{"compound": "K4Li2AlGaP4", "space_group": "I222, No. 23", "system": "(001) biaxial strain, ε = -1.5%", "method": "DFT (r2SCAN)", "energy relative to the unstrained structure [meV per atom]": 2.346, "average in-plane stress (tensile positive) [GPa]": -1.049}
{"compound": "CaTcF6", "space_group": "Fm-3m, No. 225", "method": "PET-MAD-S 1.6 (machine-learned potential)", "softest optical mode frequency at q = 0 (negative if unstable) [cm^-1]": 59.36}
{"compound": "ZrW2NbC4", "space_group": "C2/m", "system": "+2.4% biaxial strain in the (001) plane", "method": "DFT (r2SCAN)", "density of electronic states g(E) within roughly 0.2 eV on either side of the Fermi level [states/eV per atom]": 0.283, "average in-plane stress (tensile positive) [GPa]": 15.19}
{"compound": "CsNa2Cl3", "space_group": "P-3m1", "method": "DFT (r2SCAN)", "mean atomic volume [Å³/atom]": 27.6}
{"compound": "SrCaN4", "space_group": "C2, No. 5", "method": "hybrid DFT (HSE06)", "E_form [eV atom⁻¹]": -0.32}
{"compound": "Zr3Rh2Cu", "space_group": "P4/mmm", "method": "SevenNet-0 (machine-learned potential)", "mean atomic volume [Å³/atom]": 18.0}
{"compound": "C6H4Br2S", "space_group": "P21/c, No. 14", "system": "at 0.5 GPa", "method": "HSE06+D3", "remark": "doubtful", "effective mass of electrons [m_e]": 3.55}
{"compound": "Cs2PoI6", "space_group": "Fm-3m, No. 225", "system": "(110) biaxial strain, ε = +3%", "method": "DFT (PBEsol)", "⟨ε∞⟩": 5.121, "long-wavelength index of refraction (isotropic average)": 2.263}
{"compound": "Ga2S3", "space_group": "I41md", "system": "+2% uniaxial strain along [001], other dimensions held", "method": "mBJ", "effective mass of electrons [m_e]": 0.39}
{"compound": "Ba3SrTi4O10", "space_group": "I4/mmm, No. 139", "method": "DFT (PBEsol)", "B0 [GPa]": 134}
{"compound": "C18H12P4", "space_group": "P-1, No. 2", "system": "at 1 GPa", "method": "r2SCAN+D3(BJ)", "effective mass of electrons [m_e]": 0.68}
{"compound": "TaCoGe", "space_group": "P4222", "method": "DFT (PBEsol)", "E_form [eV atom⁻¹]": -0.12}